the reaction Rh(cyclo[CCH2CH2CHCHCH2CH2CH])(EtCp)* → Rh(EtCp)* + cyclo[CCH2CH2CHCHCH2CH2CH]* on Rh(100) was studied in harmonic transition-state theory on rev-vdW-DF2 (remark: this method missed its lab check on barriers; an adsorbate's ring lies on the surface, and has nearly left its metal; a much lower path may exist; DFT didn't follow the whole path; the saddle is mainly another motion than the bond's breaking), where its log10 of the forward rate constant in s⁻¹ at 200 °C equals -4.6, its log10 of the forward rate constant in s⁻¹ at 300 °C equals -1.5 and its log10 of the forward rate constant in s⁻¹ at 400 °C equals 0.7.
Within harmonic transition-state theory on optB88-vdW//rev-vdW-DF2, the reaction Ir(acac)3* → Ir(acac)2* + acac* on Ir(111) precovered with 3.7 CO per nm² (1.61 nm² cell, acac: acetylacetonate) (remark: the same calculation in rev-vdW-DF2 missed its lab check on clean surfaces' barriers; DFT didn't follow the whole path; may be too fast, as any rise to the separated fragments isn't counted) is found to have a log10 of the forward rate constant in s⁻¹ at 200 °C of -0.6, a log10 of the forward rate constant in s⁻¹ at 300 °C of 1.8 and a log10 of the forward rate constant in s⁻¹ at 400 °C of 3.6.
the reaction Mo(CH2CHCH2)Cp(CO)2* + O* → Mo(cyclo[CCHCHCHCH])(CH2CHCH2)(CO)2* + OH* on Mo(110) precovered with 9.1 O per nm² (surface cell area 1.75 nm²) was studied in harmonic transition-state theory on r²SCAN+rVV10//rev-vdW-DF2 (remark: the same calculation in rev-vdW-DF2 missed its lab check on clean surfaces' barriers; may be too fast, as any rise to the separated fragments isn't counted), where its lg(k$_f$/s⁻¹) at 200 °C, site-normalised, unit coverages equals -7.1, its lg(k$_f$/s⁻¹) at 300 °C, site-normalised, unit coverages equals -3.8 and its lg(k$_f$/s⁻¹) at 400 °C, site-normalised, unit coverages equals -1.5.
the reaction CH3CH2I* → C2H5* + I* on Ru(0001) precovered with 5.9 CH3 per nm² (1.02 nm² cell) was studied in harmonic transition-state theory on optB88-vdW//rev-vdW-DF2 (remark: the same calculation in rev-vdW-DF2 missed its lab check on clean surfaces' barriers), where its log10 of the forward rate constant in s⁻¹ at 200 °C equals 13.0, its log10 of the forward rate constant in s⁻¹ at 300 °C equals 13.1, its log10 of the forward rate constant in s⁻¹ at 400 °C equals 13.1 and its log10 of the site-normalized backward rate constant in s⁻¹ at unit coverages, 300 °C equals -0.7.
Within harmonic transition-state theory on optB88-vdW//rev-vdW-DF2, the reaction Al(iPr-amd)(CH3)* → Al(iPr-amd)* + CH3* on Al/Cu-terminated θ-CuAl2(101) (iPr-amd: N,N'-diisopropylacetamidinate) (remark: the same calculation in rev-vdW-DF2 missed its lab check on barriers) is found to have a log10 of the forward rate constant in s⁻¹ at 200 °C of 6.6, a log10 of the forward rate constant in s⁻¹ at 300 °C of 7.9, a log10 of the forward rate constant in s⁻¹ at 400 °C of 8.7 and a log10 of the site-normalized backward rate constant in s⁻¹ at unit coverages, 300 °C of 10.2.
Within harmonic transition-state theory on optB88-vdW//rev-vdW-DF2, SiCl$_2$F$_2$(a) → SiClF$_2$(a) + Cl(a) on CoSi$_2$(110)-Co/Si (remark: the same calculation in rev-vdW-DF2 missed its lab check on barriers) is found to have a log10 of the forward rate constant in s⁻¹ at 200 °C of 5.5, a log10 of the forward rate constant in s⁻¹ at 300 °C of 6.6, a log10 of the forward rate constant in s⁻¹ at 400 °C of 7.4, a log10 of the site-normalized backward rate constant in s⁻¹ at unit coverages, 300 °C of 0.4 and a log10 of the probability of reaction per surface impingement from the gas at 300 °C of -5.9.
Within harmonic transition-state theory on RPBE//rev-vdW-DF2, the reaction ScCp2Cl* + SiH3* → ScCp2* + SiH3Cl* on Sc/Si-terminated ScSi(010) (axes c < a < b) is found to have a lg(k$_f$/s⁻¹) at 200 °C, site-normalised, unit coverages of -5.4, a lg(k$_f$/s⁻¹) at 300 °C, site-normalised, unit coverages of -2.5, a lg(k$_f$/s⁻¹) at 400 °C, site-normalised, unit coverages of -0.4 and a log10 of the site-normalized backward rate constant in s⁻¹ at unit coverages, 300 °C of 9.7.
Within harmonic transition-state theory on r²SCAN+rVV10//rev-vdW-DF2, the reaction SiH$_4$(a) + Cl(a) → SiH$_3$(a) + HCl(a) on Si-terminated (112) tetragonal MoSi$_2$ precovered to 4.8 Cl per nm² (surface cell area 1.24 nm²) (remark: the same calculation in rev-vdW-DF2 missed its lab check on clean surfaces' barriers; the surface itself rearranges; the layer rearranges into a higher form than its reference, and a lower one may exist) is found to have a lg(k$_f$/s⁻¹) at 200 °C, site-normalised, unit coverages of -3.0, a lg(k$_f$/s⁻¹) at 300 °C, site-normalised, unit coverages of -0.3, a lg(k$_f$/s⁻¹) at 400 °C, site-normalised, unit coverages of 1.5 and a log10 of the site-normalized backward rate constant in s⁻¹ at unit coverages, 300 °C of 5.0.